At the r2SCAN (on a learned potential's structures, which DFT didn't relax again where its forces were small, with any size correction from that potential's own relaxations) level, Ga2Ni3Ca in P6/mmm (ion: Ni, by: vacancy, directions: 1) shows a diffusion barrier of nickel vacancies along the easiest route of 1.61 eV.